Simulation summary

Mn substituting for Cu at the Σ5 (310)[001] symmetric tilt grain boundary in fcc Cu, one Mn atom per 0.20 nm² of boundary, pulled along its normal at 0 K with the lateral lattice held, 40-site bicrystal 3.6 Å across at its narrowest with boundaries 12 Å apart; GGA-PBEsol (remark: not checked against measurements; too small to tell from the scatter between runs); theoretical tensile strength change compared with the solute-free boundary: 9.4 %
Zr substituting for Ni at the Σ5 (310)[001] symmetric tilt grain boundary in CsCl-type NiAl, 0.52 nm² of boundary per Zr atom, tensile test along the boundary normal at T = 0 K, in-plane lattice constants held fixed, 112-site bicrystal, shortest in-plane dimension 5.7 Å, boundary separation 13 Å; GGA-PBEsol (remark: not checked against measurements); theoretical tensile strength change compared with the solute-free boundary: -12.2 %